Calculated properties

* SbTeSe4 (C2/m), R-3m order: PET-OMAD-S (machine-learned potential) (remark: doubtful: it includes the strain energy of another functional's geometry) energy relative to the C2/c order 5.452 meV/atom